Computed values

[r²SCAN] Nd2PdAu2 (C2/m): calculated density = 11.09 g cm⁻³, energy relative to competing phases = 0 meV atom⁻¹, DOS at EF = 0.60 per eV per atom
[r2SCAN+U] Na2CrF4 (P21/c): calculated density = 3.26 g cm⁻³, energy relative to competing phases = 68 meV atom⁻¹